Calculated properties

- B1 LiCl(1 1 0) surface, 5.4 Å film: rSCAN ionization potential (IP) 6.71 eV
- In6SbAs2P3(10-10) surface [P31m], 19.5 Å film: DFT (PBE) ionization potential (IP) 4.79 eV
- BiSnSbTe4 [R3m], two-dimensional crystal, 1 layer: WC ionization potential (IP) 5.03 eV
- CuPt-type Ga2AsSb(11-20) surface, 4.2 Å film: DFT-LDA ionization potential (IP) 5.14 eV
- SnZnN2(1 0 0) surface [Pca2_1], 8.9 Å film: DFT (PBE) ionization potential (IP) 5.00 eV
- InGaP2 [P3m1], (11-20) surface, 8.0 Å film: DFT (PBEsol) ionization potential (IP) 5.44 eV
- GeSb2Se4 [R-3m], (11-20) surface, 3.8 Å film: DFT (PBEsol) ionization potential (IP) 5.23 eV
- SnGeSeTe(11-20) surface [R3m], 6.3 Å film: DFT (PBE) ionization potential (IP) 4.47 eV
- TiMnI6 [R3], two-dimensional crystal, 2 layers: DFT (PBE) ionization potential (IP) 5.56 eV
- 4H-Ge(0001) surface, 13.1 Å film, hydrogen-capped: DFT-LDA ionization potential (IP) 4.47 eV
- 2H-SiC(10-10) surface [P6_3mc], 21.4 Å film, hydrogen-capped: HSE06@PBE ionization potential (IP) 5.50 eV
- CdMgTe2(11-20) surface [P3m1], 9.3 Å film: DFT-LDA ionization potential (IP) 5.78 eV